Calculated properties

AcOBr (space group P4/nmm), Se substituting for Br, 12.5% Se; DD-r²SCANH; calculated largest E$_g$ near the Fermi energy: 3.296 eV; calculated E$_{gap}$ (HOMO-LUMO): 2.422 eV; cell spin magnetic moment: 1 Bohr magnetons; largest local magnetic moment (spin contribution): 0.703 Bohr magnetons
Ag2ClF2 (space group Fddd), Te substituting for Cl, 1 in 6; DFT (LDA) (remark: doubtful: it includes the strain energy of another functional's geometry); energy of substitution: 0.90 eV
Pb$_4$SnSe$_2$Te$_3$ (space group Imm2, #44), (010)-oriented surface, 12.6 Å thick film; hybrid DFT (HSE06); IP: 4.62 eV
Sr$_3$Fe$_2$SnO$_9$ (space group P$\bar{3}$, #147); DFT (r2SCAN); lattice parameter a: 5.530 Å; lattice constant c: 6.779 Å